First-principles data

Task: estimate the GFN1-xTB (tight binding) result for zinc-blende AlP (F-43m).
Answer: Vickers hardness (empirical estimate) 5.721 GPa, longitudinal speed of sound in a polycrystal 7.316 km/s, transverse speed of sound in a polycrystal 4.114 km/s and elastic Debye temperature 490.2 K
In the lab, it shows a microindentation hardness of 5.5 GPa and a Debye temperature of 687 K (300 K).